We ran PBEsol (partly with r2SCAN force constants) + T-matrix and Boltzmann transport on substitutional Pb (Pb_Si) in c-elemental silicon (neutral) (remark: the same calculation in r2SCAN missed its lab check) and found that its lattice thermal conductivity at 300 K (1e17 defects/cm³) is 129 W/(m K), its lattice thermal conductivity at 300 K (1e18 defects/cm³) is 119 W/(m K), its lattice thermal conductivity at 300 K (1e19 defects/cm³) is 96.6 W/(m K) and its lattice thermal conductivity at 300 K (1e20 defects/cm³) is 51.1 W/(m K). We ran r2SCAN on Cr on Hf's site in HfZrO4 in Pc (an ordered alloy, in its lowest form at each charge) (remark: the supercell may bias an open shell's anisotropy; not checked against measurements) and found that its slope of the formation energy with tensile biaxial strain in the (001) plane (charge -2, Fermi level at the valence band top) is 5 meV/% and its slope of the formation energy with tensile strain under uniaxial stress along [100] (charge -2, Fermi level at the valence band top) is 29 meV/%.